Within rSCAN, ordered In$_{0.5}$Ga$_{0.5}$Se (P4/mmm) (remark: doubtful: it includes the strain energy of another functional's geometry) is found to have an energy relative to the composition-weighted average of InSe and GaSe in their Fm$\bar{3}$m forms of 13.70 meV per atom.